{"compound": "NbTi3", "space_group": "Amm2, orthorhombic", "system": "(010) facet, 9.5 Å thick layer", "method": "DFT-r2SCAN", "density of states N(E) averaged over approximately E_F ± 0.2 eV [states/eV per atom]": 1.298}
{"compound": "ZrFe10Si2", "space_group": "C2/m", "system": "neutral Fe-on-Si antisite, 26-atom cell", "method": "DFT-r2SCAN", "mean outward NN displacement Δr around the defect [Å]": 0.006, "largest displacement magnitude among host-lattice atoms [Å]": 0.023}
{"compound": "ordered InP0.5Sb0.5", "space_group": "Cm, monoclinic", "method": "DFT-PBEsol", "Θ_D (elastic) [K]": 232.7}
{"compound": "FeZrF6", "space_group": "Fm-3m", "system": "Ti substituting for Zr, 1 in 4", "method": "PBEsol+DMFT", "largest paramagnetic-state d-shell local moment at long times [μ_B]": 3.907, "largest unscreened (instantaneous) d-shell local moment [μ_B]": 3.919}
{"compound": "AlCu8", "system": "(100) surface slab, around 8 Å thick, {110} surface in the parent cubic setting, substitutional Co on the outermost Cu sites", "method": "DFT-r2SCAN", "magnetization M [Bohr magnetons per atom]": 0.64}
{"compound": "Ni2PtSi3", "space_group": "R3m, rhombohedral", "system": "(11-20) facet, 7.4 Å thick layer", "method": "DFT-HSE06", "remark": "doubtful: the cells may differ in a second way, such as a distortion that only some of them made, so their differences needn't come from the stated change", "E_vac − E_F [eV]": 4.90}
{"compound": "C6Ti5Zr", "space_group": "P4/mmm, tetragonal", "system": "neutral Ti vacancy (site 2 of 3), 48-atom supercell, elemental reference states", "method": "DFT-PBEsol", "defect formation energy [eV]": 9.18}
{"compound": "La2ScZn", "space_group": "P4mm, tetragonal", "method": "SevenNet-l3i5 (machine-learned potential)", "modulus of rigidity (Hill average) [GPa]": 13.05, "VRH Young's modulus [GPa]": 35.07, "C11 [GPa]": 52.59, "C12 [GPa]": 25.26, "C13 [GPa]": 30.41, "C33 [GPa]": 61.88}